First-principles data

rock-salt NbC | PET-OMat-S (machine-learned potential) | polycrystalline shear modulus in the Voigt-Reuss-Hill approximation: 149.9 GPa | Young's modulus (Voigt–Reuss–Hill average): 382.3 GPa | single-crystal elastic constant C11: 582.2 GPa | single-crystal elastic constant C12: 134.3 GPa | single-crystal elastic constant C44: 114.0 GPa [lab value: shear modulus = 188 GPa (B1, 300 K), Young's modulus = 580 GPa, C11 = 620 GPa (rock salt, single crystal), C12 = 200 GPa (rock salt, single crystal), C44 = 150 GPa (rock salt, single crystal)]
Bi1 O3 Ru1 in R3c, cadmium atom occupying a bismuth lattice site, 1/6 substitution | DFT (PBE) (remark: doubtful: it includes the strain energy of another functional's geometry) | substitution energy: -0.26 eV
anti-ThCr2Si2-type La2BiO2, carbon atom occupying an oxygen lattice site, 10% C-doped | DFT (PBEsol) (remark: doubtful) | DOS near E_F (about ±0.4 eV): 0.326 states/eV per atom
In2 N1 P1, slab model of the (100) surface, about 8 Å thick, orientation given in the ordered crystal's axes, with arsenic in place of the outermost phosphorus | DFT (PBEsol) | electron affinity: 4.32 eV
N1 Sb1, atomically thin sheet | SCAN | valence band maximum below the vacuum level: 5.06 eV
TaWMo3P5 in P3m1 | DFT (r2SCAN) | DOS near E_F (about ±0.4 eV): 0.374 states/eV per atom
Bi3SbTe6 in Pm, sheet, 2 layers | DFT-LDA (remark: doubtful) | electron affinity: 4.00 eV
C3 Ta1 Ti1 W1 in I4mm, niobium atom occupying a tantalum lattice site, 1/5 substitution | DFT (PBE) | cell parameter a: 3.108 Å | c-axis length: 13.21 Å | average distance from the impurity site to the 6 nearest atoms: 2.210 Å | ΔV_atom/V_atom: -0.041 %